First-principles data

r2SCAN+U+rVV10 predicts that tetragonal WOI3 (P4_2/mnm, #136) has an rms displacement of W along c at 298 K of 0.063 Å, an rms vibrational amplitude of tungsten in a direction perpendicular to c at 298 K of 0.112 Å, an rms displacement of O along c at 298 K of 0.064 Å, an rms vibrational amplitude of oxygen in a direction perpendicular to c at 298 K of 0.123 Å, an rms displacement of I along c at 298 K of 0.114 Å and an rms vibrational amplitude of iodine in a direction perpendicular to c at 298 K of 0.129 Å.
r2SCAN with spin–orbit coupling gives mobile electrons in cubic HfFeIrAl (F-43m, #216) (remark: The undoped crystal's own electrons and holes change the coefficient by 10 μV/K or more up to 10¹⁹ per cm³ at 600 K and up to 10²⁰ at 900 K, and the second set's often at heavier doping and lower temperature too. Those values, of which some even have their sign reversed, hang on the gap, and on giving electrons and holes the same relaxation time. HSE06 gives these bands a gap of 1.40 eV) a maximum power factor divided by relaxation time at 300 K of 44 ×10¹⁰ W/(m K² s), a maximum power factor divided by relaxation time at 600 K of 92 ×10¹⁰ W/(m K² s) and a maximum power factor divided by relaxation time at 900 K of 130 ×10¹⁰ W/(m K² s).
DFT-r2SCAN predicts that monoclinic Ba2Ru3O10 (C2/m, #12) has a minimum Ru–O interatomic distance of 1.80 Å and a minimum Ba–O interatomic distance of 2.67 Å.
DFT-r2SCAN predicts that D023 HfAl3 (I4/mmm) has an intrinsic resistivity at 300 K of 11.0 μΩ cm. When it is measured, the resistivity is 16.8 μΩ cm (293 K).
DFT-r2SCAN predicts that trigonal YCuZnP2 (P3m1, #156) has a maximum longitudinal piezoelectric stress coefficient of 0.41 C m⁻², a highest longitudinal piezoelectric charge constant d of 4.7 pC/N, a maximum shear piezoelectric coefficient d of 11.9 pC/N, a hydrostatic piezoelectric strain coefficient (magnitude) of 0.2 pC/N, a maximum longitudinal piezoelectric voltage coefficient of 21.2 mV m/N and a maximum thickness-mode electromechanical coupling coefficient k_t² of 0.4 %.
DFT-HSE06 predicts that the inner-shell 2p3/2 electrons of Cu atoms in orthorhombic dicalcium cuprate (Immm, #71) has a core-level binding energy referenced to the VBM of 929.97 eV.
DFT-r2SCAN gives monoclinic LaZrF7 (P2_1, #4) an upper limit of the phonon spectrum of 622 cm-1, an ωLO,max at Γ of 622 cm-1, an average phonon wavenumber of 243 cm-1, a θD (from mean phonon frequency) of 465 K, a largest frequency gap in the phonon band structure of 64 cm-1 and a ZPE of 45.1 meV per atom.
DFT-r2SCAN gives triclinic SrBi6O4(PO4)4 (P-1, #2) an optical dielectric constant of 4.16, an ionic part of the relative permittivity of 29.7, a n of 2.04, a linear birefringence of 0.060, a sub-bandgap reflectance of 0.117 and an αe of 52.1 Å³ per formula unit.
DFT-r2SCAN gives tetragonal Cu2MnGeS4 (I-42m, #121) (calculated at 600 K) a frequency at 50% cumulative lattice thermal conductivity for 100 nm grains of 47 cm-1 and a frequency at 90% cumulative lattice thermal conductivity for 100 nm grains of 101 cm-1.
HSE06 with spin–orbit coupling gives valence-band holes in tetragonal BaAg2Hg2O4 (P4/nbm, #125) a maximum power factor divided by relaxation time at 300 K of 5.6 ×10¹⁰ W/(m K² s), a maximum power factor divided by relaxation time at 600 K of 16 ×10¹⁰ W/(m K² s) and a maximum power factor divided by relaxation time at 900 K of 28 ×10¹⁰ W/(m K² s).
DFT-r2SCAN predicts that monoclinic MgSn(PO4)2 (C2/m, #12) (calculated at 300 K) has a frequency at 50% cumulative lattice thermal conductivity for 100 nm grains of 105 cm-1 and a frequency at 90% cumulative lattice thermal conductivity for 100 nm grains of 256 cm-1.
r2SCAN with spin–orbit coupling gives holes in BaP3 (C2/m) (remark: The undoped crystal's own electrons and holes change the coefficient by 10 μV/K or more up to 10¹⁸ per cm³ at 600 K and up to 10¹⁹ at 900 K, and the second set's often at heavier doping and lower temperature too. Those values, of which some even have their sign reversed, hang on the gap, and on giving electrons and holes the same relaxation time. r2SCAN usually makes a gap too narrow. HSE06 gives these bands a gap of 1.16 eV) a maximum power factor divided by relaxation time at 300 K of 18 ×10¹⁰ W/(m K² s), a maximum power factor divided by relaxation time at 600 K of 36 ×10¹⁰ W/(m K² s) and a maximum power factor divided by relaxation time at 900 K of 43 ×10¹⁰ W/(m K² s).
HSE06 with spin–orbit coupling predicts that mobile electrons in triclinic Sr2BiV3O11 (P-1, #2) (remark: The electrons are so heavy that they may hop rather than move in bands, which the calculation assumes) has a Seebeck coefficient (1e+18 cm⁻³ doping, 600 K) of -770 μV K⁻¹, a Seebeck coefficient (1e+19 cm⁻³ doping, 600 K) of -571 μV K⁻¹, a Seebeck coefficient (1e+20 cm⁻³ doping, 600 K) of -372 μV K⁻¹ and a Seebeck coefficient (1e+21 cm⁻³ doping, 600 K) of -168 μV K⁻¹.
DFT-r2SCAN gives AlTaO4 (Pnc2) (at 600 K) a frequency at 50% cumulative lattice thermal conductivity for 100 nm grains of 90 cm-1 and a frequency at 90% cumulative lattice thermal conductivity for 100 nm grains of 417 cm-1.
HSE06 with spin–orbit coupling gives electrons in cubic SrZrO3 (Pm-3m) a maximum power factor divided by relaxation time at 300 K of 12 ×10¹⁰ W/(m K² s), a maximum power factor divided by relaxation time at 600 K of 37 ×10¹⁰ W/(m K² s) and a maximum power factor divided by relaxation time at 900 K of 73 ×10¹⁰ W/(m K² s).
DFT-r2SCAN gives orthorhombic Gd3AlO6 (Cmc2_1, #36) (calculated at 600 K) a frequency at 50% cumulative lattice thermal conductivity for 100 nm grains of 60 cm-1 and a frequency at 90% cumulative lattice thermal conductivity for 100 nm grains of 328 cm-1.
r2SCAN+U gives monoclinic TlCrP2O7 (P2_1/c, #14) (calculated at 600 K) a phononic part of the thermal conductivity for heat flow along the crystallographic a axis of 1.0 W/mK, a phonon thermal conductivity along b of 1.0 W/mK and a lattice thermal conductivity along [001] of 1.3 W/mK.
r2SCAN and r2SCAN+rVV10 predicts that BaSrAgBi (F-43m) has an optical dielectric constant of 29.9, an ionic part of the relative permittivity of 13.3, a n of 5.47, a linear birefringence of 0.000, a sub-bandgap reflectance of 0.477 and an αe of 29.5 Å³ per formula unit.
r2SCAN with spin–orbit coupling predicts that valence-band holes in orthorhombic Sr2Zn3O5 (Immm, #71) (remark: The undoped crystal's own electrons and holes change the coefficient by 10 μV/K or more up to 10¹⁸ per cm³ at 900 K, and the second set's often at heavier doping and lower temperature too. Those values hang on the gap, and on giving electrons and holes the same relaxation time. r2SCAN usually makes a gap too narrow. HSE06 gives these bands a gap of 2.01 eV) has a maximum power factor divided by relaxation time at 300 K of 14 ×10¹⁰ W/(m K² s), a maximum power factor divided by relaxation time at 600 K of 26 ×10¹⁰ W/(m K² s) and a maximum power factor divided by relaxation time at 900 K of 37 ×10¹⁰ W/(m K² s).
r2SCAN with spin–orbit coupling predicts that electrons in Zn2P2S6 (C2/m) has a maximum power factor divided by relaxation time at 300 K of 22 ×10¹⁰ W/(m K² s), a maximum power factor divided by relaxation time at 600 K of 54 ×10¹⁰ W/(m K² s) and a maximum power factor divided by relaxation time at 900 K of 80 ×10¹⁰ W/(m K² s).
DFT-r2SCAN predicts that C40 CrSi2 (P6222) has a mean onsite force constant of the chromium atoms of 306 N/m and a mean onsite force constant of the silicon atoms of 215 N/m.
r2SCAN with spin–orbit coupling predicts that valence-band holes in trigonal SrPdTeO6 (P312, #149) has a Seebeck coefficient (1e+18 cm⁻³ doping, 900 K) of 823 μV K⁻¹, a Seebeck coefficient (1e+19 cm⁻³ doping, 900 K) of 625 μV K⁻¹, a Seebeck coefficient (1e+20 cm⁻³ doping, 900 K) of 427 μV K⁻¹ and a Seebeck coefficient (1e+21 cm⁻³ doping, 900 K) of 233 μV K⁻¹.
r2SCAN+rVV10 predicts that tetragonal Cu4HfTe4 (I-42m, #121) (calculated at 600 K) has a frequency ω at which the normalized cumulative κL reaches 50% of 31 cm-1 and a frequency ω at which the normalized cumulative κL reaches 90% of 59 cm-1.
DFT-r2SCAN gives Ba(SCN)2 (C2/c) a static dielectric constant of 7.0.